Y6PN2S3 in C2/m / r2SCAN / (ρλ)_max (worst transport axis): 29.9 ×10⁻¹⁶ Ω m²